Simulation summary

We ran rev-vdW-DF2 on SiH3CH3 on the Co/Si-terminated (100) surface of CoSi at an initial CO coverage of 3.4 nm⁻² (supercell area of 1.17 nm²) and found that its maximum Si-H bond length within the adsorbate is 1.81 Å.

When SiH3Cl/Si-terminated TaSi2(10-12) with an F precoverage of 15.7 nm⁻² (supercell area of 1.53 nm²) is calculated with rev-vdW-DF2 (remark: the surface itself rearranges; the layer rearranges into a lower form than its reference; an adsorbed state may be short-lived; it may split as it lands; the layer has a lower arrangement that the search missed; the search may have missed a lower arrangement of the layer; may include a further rebuilding of the surface), the maximum Si-H bond length within the adsorbate is 1.49 Å and the silicon–chlorine bond length in the adsorbate is 2.09 Å.